Computed values

At the GGA-PBEsol level, Ru_3 on clean TiC(100) (without surface reaction) (remark: the same calculation in r2SCAN+rVV10 missed its lab check; rests on an intact structure that is metastable against reacting with the surface) shows an energy of the heaped or upright form less the flat-lying form of 1.97 eV.
At the GGA-PBEsol level, Al_4 on clean TiN(100) (without surface reaction) (remark: the same calculation in r2SCAN+rVV10 missed its lab check) shows an energy of the heaped or upright form less the flat-lying form of 1.54 eV.
At the RPBE level, a 3-atom gold nucleus on clean θ-TaN(0001) (Ta-terminated) (without surface reaction) (remark: the same calculation in r2SCAN+rVV10 missed its lab check) shows an energy of the heaped or upright form less the flat-lying form of 1.25 eV.
According to rev-vdW-DF2, a cluster of 4 Pd atoms on the bare monoclinic HfO2(-111) surface (without surface reaction) (remark: the same calculation in r2SCAN+rVV10 missed its lab check) has an energy of the heaped or upright form less the flat-lying form of -0.45 eV.
At the GGA-PBEsol level, a 4-atom copper cluster on oxygen-covered Ru(0001) (1/4 monolayer, hcp hollows, 2×2) (without surface reaction) (remark: the same calculation in r2SCAN+rVV10 missed its lab check; rests on an intact structure that is metastable against reacting with the surface) shows an energy of the heaped or upright form less the flat-lying form of 0.55 eV.
According to HSE06+D3(BJ)//r2SCAN+rVV10, a 4-atom Ag cluster on a free monolayer of MoS2, with one top S in 16 missing (unreacted with the surface) (remark: the same calculation in r2SCAN+rVV10 missed its lab check; the flat form isn't level) has an energy of the heaped or upright form less the flat-lying form of -0.52 eV.
According to GGA-PBEsol, Sn4 cluster on Ta(110) (without surface reaction) (remark: the same calculation in r2SCAN+rVV10 missed its lab check) has an energy of the heaped or upright form less the flat-lying form of 1.27 eV.
According to r2SCAN+rVV10, Ru3 cluster on W(110) (without surface reaction) (remark: this method missed its lab check) has an energy of the heaped or upright form less the flat-lying form of 3.74 eV.
According to rev-vdW-DF2, Cu_3 on bare Ge(100)-p(2×2) featuring buckled surface dimers, no passivation (without surface reaction) (remark: the same calculation in r2SCAN+rVV10 missed its lab check; may include a change of the surface itself; an atom lies within the surface) has an energy of the heaped or upright form less the flat-lying form of -0.37 eV.
At the r2SCAN+rVV10 level, Co6 cluster on Mo(110) (without surface reaction) (remark: this method missed its lab check; its magnetic state differs between methods) shows an energy of the heaped or upright form less the flat-lying form of 1.04 eV.
At the r2SCAN+rVV10 level, a 4-atom Ru cluster on β-Si3N4(10-10) with 4.5 NH2 and 4.5 NH per nm² (unreacted with the surface) (remark: this method missed its lab check; may include a change of the surface itself) shows an energy of the heaped or upright form less the flat-lying form of -0.37 eV.
According to r2SCAN+rVV10, Ir_5 supported on hydroxylated α-Al2O3 (0001) with 15.3 bridging OH/nm² (without surface reaction) (remark: this method missed its lab check; the flat form isn't level) has an energy of the heaped or upright form less the flat-lying form of -1.50 eV.
At the GGA-PBEsol level, Pt_2 on clean TaC(100) (without surface reaction) (remark: the same calculation in r2SCAN+rVV10 missed its lab check) shows an energy of the heaped or upright form less the flat-lying form of 1.96 eV.
According to rev-vdW-DF2, Ta_4 on bare Si(100)-p(2×2) featuring buckled surface dimers, no passivation (without surface reaction) (remark: the same calculation in r2SCAN+rVV10 missed its lab check; an atom lies within the surface; may include a change of the surface itself; the flat form isn't level) has an energy of the heaped or upright form less the flat-lying form of 1.47 eV.
According to GGA-PBEsol, Ir_3/ML-WS2 (ML = monolayer) (without surface reaction) (remark: the same calculation in r2SCAN+rVV10 missed its lab check) has an energy of the heaped or upright form less the flat-lying form of -0.95 eV.
According to rev-vdW-DF2, In_6 cluster on α-cristobalite SiO2(101) functionalized with F at 4.9 per nm² (without surface reaction) (remark: the same calculation in r2SCAN+rVV10 missed its lab check; the flat form isn't level) has an energy of the heaped or upright form less the flat-lying form of -0.27 eV.
At the rev-vdW-DF2 level, a 2-atom Pt cluster on monolayer h-BN (unreacted with the surface) (remark: the same calculation in r2SCAN+rVV10 missed its lab check) shows an energy of the heaped or upright form less the flat-lying form of -0.48 eV.
According to GGA-PBEsol, Au3 cluster on Cu(111) (without surface reaction) (remark: the same calculation in r2SCAN+rVV10 missed its lab check) has an energy of the heaped or upright form less the flat-lying form of 1.05 eV.
According to GGA-PBEsol, Mo4 cluster on Pt(111) (without surface reaction) (remark: the same calculation in r2SCAN+rVV10 missed its lab check) has an energy of the heaped or upright form less the flat-lying form of 1.52 eV.
At the HSE06+D3(BJ)//r2SCAN+rVV10 level, Ti_4 on clean GaN(10-10) (without surface reaction) (remark: the same calculation in r2SCAN+rVV10 missed its lab check; a much lower form may have been missed; rests on an intact structure that is metastable against reacting with the surface; the flat form isn't level) shows an energy of the heaped or upright form less the flat-lying form of 2.93 eV.
At the rev-vdW-DF2 level, Ir_6 on clean AlN(10-10) (without surface reaction) (remark: the same calculation in r2SCAN+rVV10 missed its lab check; a larger cell may hold a lower, longer shape; the flat form isn't level) shows an energy of the heaped or upright form less the flat-lying form of 0.91 eV.
At the r2SCAN+rVV10 level, Rh4 cluster on Ir(111) (without surface reaction) (remark: this method missed its lab check; a larger cell may hold a lower, longer shape) shows an energy of the heaped or upright form less the flat-lying form of 1.41 eV.
At the rev-vdW-DF2 level, a supported Cu6 cluster on the bare (10-10) facet of ZnO in the wurtzite (B4) structure (without surface reaction) (remark: the same calculation in r2SCAN+rVV10 missed its lab check) shows an energy of the heaped or upright form less the flat-lying form of 0.15 eV.
At the GGA-PBEsol level, Rh_2 on clean RuO2(110) (without surface reaction) (remark: the same calculation in r2SCAN+rVV10 missed its lab check; the slab's magnetism may be an artefact) shows an energy of the heaped or upright form less the flat-lying form of 2.41 eV.